compound & system & method & remark & result \\
\hline
clean Mo(110) surface & reaction CoCp2 → C10H9Co* + H* (by C-H scission; CoCp2 = bis(cyclopentadienyl)cobalt), 1.12 nm² cell & rev-vdW-DF2//r2SCAN+rVV10 & r2SCAN+rVV10 missed its lab check on barriers; crowded by its periodic images & transition-state energy (relative to the separated reactants) -3.82 eV \\
clean Ru(0001) surface & reaction RuO4 → RuO3* + O* at a full inhibitor layer of butyltrihydroxysilane (bound by Si(nBu)(OH)3 → SiC4H11O3* + ½ H2; 5.1 per nm²), less one molecule per cell,, 1.57 nm² cell, gas at 10 Pa & transition-state theory on rev-vdW-DF2//r2SCAN+rVV10 & not checked against measurements; from a constrained structure, not a true saddle; the adsorbed precursor is ionized, so this holds only at about one per cell; the reference layer relaxed to a lower form; the top may be a constrained point on the way into the layer; with estimated vibrations & log10 of the rate constant of the reaction from the adsorbed state in s⁻¹ (250 °C) 2.9 \\
amorphous MoO3 with an OH density of 4.1 nm⁻², as a model of native Mo oxide & reaction O-H* + MoCl5 → O-MoCl4* + HCl at a full inhibitor layer of pyridine (bound by pyridine → C5H4N* + H*; 2.0 per nm²), less one molecule per cell,, 1.46 nm² cell & rev-vdW-DF2//r2SCAN+rVV10 & not checked against measurements; a structure isn't fully relaxed; its electronic state is in doubt; one patch of a glass that a learned potential made & reaction energy (from the separated reactants to the adsorbed products) -1.24 eV \\
OH-covered wurtzite CoO(0001) (5.7 bridging OH/nm²) as a model for the native oxide on Co & reaction [C2H5O]* + Hf(NMe2)4 → NMe2* + [C2H5O]Hf(NMe2)3 (Hf(NMe2)4 = tetrakis(dimethylamido)hafnium) at a full inhibitor layer of ethanol (bound by EtOH + OH* → C2H5O* + H2O; 5.7 per nm²), less one molecule per cell,, 1.40 nm² cell & HSE06-D3(BJ)//r2SCAN+rVV10 & not checked against measurements; in the adsorbed product the ligand only bridges to the surface; other bonds change too & reaction energy (from the separated reactants to the adsorbed products) -0.23 eV \\
distorted cubic TaN(100), bare & HfCl4 adsorbed on a full inhibitor layer of 3-hexyne (bound by hexyne → C6H9* + ½ H2; 3.2 per nm²), less one molecule per cell,, 1.54 nm² cell & optB88-vdW//r2SCAN+rVV10 & not checked against measurements; includes a rearrangement of the surface; it binds more strongly between the inhibitors; its electronic state is in doubt; the ideal slab's distortion is peculiar to this cell & molecular adsorption energy (negative if bound) -1.15 eV \\
bare W(110) & reaction [C4H9S]* + WOCl4 → Cl* + [C4H9S]WOCl3 at a full inhibitor layer of butanethiol (bound by BuSH → C4H9S* + ½ H2; 6.1 per nm²), less one molecule per cell,, 1.48 nm² cell & r2SCAN+rVV10 & not checked against measurements; the reference layer relaxed to a lower form & reaction energy (from the separated reactants to the separated products) 1.08 eV \\
non-crystalline SiO2 with an areal fluorine density of 4.1 atoms nm⁻² & reaction MoOCl4 → MoOCl3* + Cl*, 1.45 nm² cell, gas at 10 Pa & transition-state theory on optB88-vdW//r2SCAN+rVV10 & r2SCAN+rVV10 missed its lab check on sticking probabilities; one patch of a glass that a learned potential made; the slab has a lower form; with estimated vibrations & log10 of the net rate per site in s⁻¹, ignoring competing reactions (150 °C) -24.4; log10 of the net rate per site in s⁻¹, ignoring competing reactions (250 °C) -19.9; log10 of the net rate per site in s⁻¹, ignoring competing reactions (350 °C) -16.9; log10 of the net rate per site in s⁻¹, ignoring competing reactions (450 °C) -14.6 \\
clean Cu(111) surface & reaction SiH2(NEt2)2 → C8H21N2Si* + H* (by C-H scission; SiH2(NEt2)2 = bis(diethylamino)silane) at a full inhibitor layer of aniline (bound by aniline → C6H6N* + ½ H2; 5.4 per nm²), less one molecule per cell,, 1.48 nm² cell, gas at 10 Pa & transition-state theory on optB88-vdW//r2SCAN+rVV10 & not checked against measurements; with estimated vibrations & Arrhenius activation energy of the reaction from the adsorbed state (250 °C) 2.22 eV; log10 of the rate constant of the reaction from the adsorbed state in s⁻¹ (250 °C) -9.1; log10 of the reverse rate constant in s⁻¹ (250 °C) 9.3; log10 of the reaction probability per collision (250 °C) -21.5 \\
clean TiN(100) & MoO2Cl2 adsorbed on a full inhibitor layer of 1-octanethiol (bound by OctSH → C8H17S* + ½ H2; 5.6 per nm²), 1.78 nm² cell & rev-vdW-DF2//r2SCAN+rVV10 & not checked against measurements; its electronic state is in doubt & molecular adsorption energy (negative if bound) -0.30 eV \\
amorphous Al2O3 film surface with an areal OH density of 7.2/nm² & reaction C7H18NO3Si* + H* → C7H19NO3Si at a full inhibitor layer of (3-aminopropyl)triethoxysilane (bound by APTES + H* → SiC7H18NO2* + C2H6O; 0.9 per nm²), 1.11 nm² cell & optB88-vdW//r2SCAN+rVV10 & r2SCAN+rVV10 missed its lab check on layers' densities and losses; one patch of a glass that a learned potential made; the slab has a lower form & activation barrier 0.76 eV; largest barrier from a minimum on the path itself 0.86 eV; reaction energy (to the adsorbed products) 0.58 eV; reaction energy (to the separated products) 2.73 eV; desorption energy of the gaseous product 2.15 eV \\
hydroxylated monoclinic ZrO2(-111), with 4.5 bridging OH per nm², carrying the product of O-H* + Ru(EtCp)(dmpd) → O-Ru(EtCp)* + Hdmpd & reaction Ru(EtCp)* + H2 → RuH* + EtCpH, 1.33 nm² cell, gas at 10 Pa & transition-state theory on rev-vdW-DF2//r2SCAN+rVV10 & not checked against measurements; a barrierless path may exist; from a constrained structure, not a true saddle; includes a rearrangement of the surface; with estimated vibrations & log10 of the net rate per site in s⁻¹, ignoring competing reactions (150 °C) -24.7; log10 of the net rate per site in s⁻¹, ignoring competing reactions (250 °C) -18.5; log10 of the net rate per site in s⁻¹, ignoring competing reactions (350 °C) -14.4; log10 of the net rate per site in s⁻¹, ignoring competing reactions (450 °C) -11.4 \\
Cl-terminated Si(100)-(2×1), one Cl per surface dimer atom & reaction Ru(PhEt)(Et-chd) → Ru(PhEt)* + Et-chd (Ru(PhEt)(Et-chd) = (1-ethyl-1,4-cyclohexadiene)(ethylbenzene)ruthenium), 1.18 nm² cell & optB88-vdW//r2SCAN+rVV10 & r2SCAN+rVV10 missed its lab check on barriers; a lower path may exist; a spin crossing wasn't calculated; an electron probably moves on adsorption; crowded by its periodic images & activation barrier (from the adsorbed state) 1.95 eV \\
H-terminated Ge(100)-(2×1), one H per surface dimer atom & reaction Ge-H* + SiHCl3 → Ge-SiHCl2* + HCl, 1.28 nm² cell, gas at 10 Pa & transition-state theory on r2SCAN+rVV10 & this method missed its lab check on sticking probabilities; with estimated vibrations & log10 of the prefactor of the reaction from the adsorbed state in s⁻¹ (250 °C) 12.5; log10 of the rate constant of the reaction from the adsorbed state in s⁻¹ (250 °C) -3.6 \\
chlorinated monoclinic HfO2(-111), with 2.3 terminal Cl and 6.9 bridging Cl per nm² & reaction Mo(CO)6 → Mo(CO)5* + CO, 1.31 nm² cell & r2SCAN+rVV10 & this method missed its lab check on barriers; includes the strain of a crowded layer & activation barrier (from the adsorbed state) 1.48 eV; transition-state energy (relative to the separated reactants) 1.00 eV \\
clean Pt(111) surface & H2O adsorbed on a full inhibitor layer of trimethoxy(propyl)silane (bound by Si(nPr)(OMe)3 → SiC6H15O3* + ½ H2; 1.8 per nm²), 1.67 nm² cell, gas at 10 Pa & transition-state theory on optB88-vdW//r2SCAN+rVV10 & r2SCAN+rVV10 missed its lab check on layers' densities and losses & log10 of the equilibrium fractional coverage by the intact molecule, ignoring reactions (250 °C) -6.9 \\
OH-terminated hexagonal La2O3(0001) at a coverage of 10.0 OH nm⁻² & reaction [C4H9S]* + Hf(NMe2)4 → NMe2* + [C4H9S]Hf(NMe2)3 (Hf(NMe2)4 = tetrakis(dimethylamido)hafnium) at a full inhibitor layer of butanethiol (bound by BuSH + OH* → C4H9S* + H2O; 5.8 per nm²), less one molecule per cell,, 1.20 nm² cell, gas at 10 Pa & transition-state theory on HSE06-D3(BJ)//r2SCAN+rVV10 & not checked against measurements; from a constrained structure, not a true saddle; other bonds change too; the slab has a lower form; the surface has many forms, and lower ones may exist; with estimated vibrations & Arrhenius activation energy of the reaction from the adsorbed state (250 °C) 4.18 eV; log10 of the rate constant of the reaction from the adsorbed state in s⁻¹ (250 °C) -33.1; log10 of the reaction probability per collision (250 °C) -46.1 \\
a-Si3N4 surface bearing 4.3 NH2 groups and 4.3 NH groups per nm² & bis(ethylcyclopentadienyl)ruthenium adsorbed on a full inhibitor layer of (3-aminopropyl)triethoxysilane (bound by APTES → SiC9H22NO3* + H*; 1.7 per nm²), less one molecule per cell,, 1.16 nm² cell & rev-vdW-DF2//r2SCAN+rVV10 & not checked against measurements; one patch of a glass that a learned potential made; the slab has a lower form & molecular adsorption energy (negative if bound) -1.07 eV \\
clean Co(0001) surface & H2O adsorbed on a full inhibitor layer of ethanol (bound by EtOH → C2H5O* + ½ H2; 5.4 per nm²), 1.47 nm² cell, gas at 10 Pa & transition-state theory on rev-vdW-DF2//r2SCAN+rVV10 & r2SCAN+rVV10 missed its lab check on layers' densities and losses; includes a rearrangement of the surface & log10 of the equilibrium fractional coverage by the intact molecule, ignoring reactions (250 °C) -13.5 \\
amorphous Ta2O5 with 4.7 OH per nm², carrying the product of O-H* + Mo(C6H6)2 → O-Mo(C6H6)(C6H6·H)* & reaction Mo(C6H6)(C6H6·H)* + H2 → Mo(C6H6·H)(H2)* + C6H6 (with the co-reactant's H-H bond parted), 1.27 nm² cell, gas at 10 Pa & transition-state theory on HSE06-D3(BJ)//r2SCAN+rVV10 & not checked against measurements; a lower path may exist; from a constrained structure, not a true saddle; one patch of a glass that a learned potential made; the slab has a lower form; with estimated vibrations & log10 of the net rate per site in s⁻¹, ignoring competing reactions (150 °C) -7.5; log10 of the net rate per site in s⁻¹, ignoring competing reactions (250 °C) -5.0; log10 of the net rate per site in s⁻¹, ignoring competing reactions (350 °C) -3.4; log10 of the net rate per site in s⁻¹, ignoring competing reactions (450 °C) -2.3 \\
clean Rh(111) surface & reaction Hf(NMe2)4 → C8H23HfN4* + H* (by C-H scission; Hf(NMe2)4 = tetrakis(dimethylamido)hafnium) at a full inhibitor layer of (dimethylamino)trimethylsilane (bound by SiMe3(NMe2) → SiC5H14N* + ½ H2; 2.0 per nm²), less one molecule per cell,, 0.99 nm² cell, gas at 10 Pa & transition-state theory on optB88-vdW//r2SCAN+rVV10 & not checked against measurements; its electronic state is in doubt; r2SCAN+rVV10's magnetism here may be an artefact; with estimated vibrations & Arrhenius activation energy of the reaction from the adsorbed state (250 °C) 0.32 eV; log10 of the rate constant of the reaction from the adsorbed state in s⁻¹ (250 °C) 5.4; log10 of the reverse rate constant in s⁻¹ (250 °C) 6.8; log10 of the reaction probability per collision (250 °C) -1.9 \\
bare CoSi2(111) with the surface stacking sequence Si/Co/Si & MoO2Cl2 adsorbed on a full inhibitor layer of aniline (bound by aniline → C6H6N* + H*; 3.6 per nm²), less one molecule per cell,, 1.10 nm² cell & optB88-vdW//r2SCAN+rVV10 & not checked against measurements; includes a rearrangement of the surface & molecular adsorption energy (negative if bound) -2.46 eV \\
bare C54-phase TiSi2(001) & reaction Hf(MeCp)2Me(OMe) → C14H19HfO* + H* (by C-H scission; Hf(MeCp)2Me(OMe) = methoxo(methyl)bis(methylcyclopentadienyl)hafnium), 1.57 nm² cell, gas at 10 Pa & transition-state theory on r2SCAN+rVV10 & this method missed its lab check on sticking probabilities; a lower, reacted state exists; assumes that the H is carried off; the saddle may be that of another motion; the slab has a lower form; with estimated vibrations & log10 of the net rate per site in s⁻¹, ignoring competing reactions (150 °C) 4.1; log10 of the net rate per site in s⁻¹, ignoring competing reactions (250 °C) 4.1; log10 of the net rate per site in s⁻¹, ignoring competing reactions (350 °C) 4.0; log10 of the net rate per site in s⁻¹, ignoring competing reactions (450 °C) 4.0 \\